DFT results

- FLuO2Pb (space group Pnma): r2SCAN+rVV10 E_form -3.00 eV per atom
- calcium cobalt iron oxide (CaCoFe2O6) (space group C2): r²SCAN E_form -1.82 eV per atom
- K3LiSiO4 (space group C2): GGA-PBE E_form -2.11 eV per atom
- calcium iron nickel arsenide (CaFeNiAs2) (space group I-4m2): r²SCAN E_form -0.65 eV per atom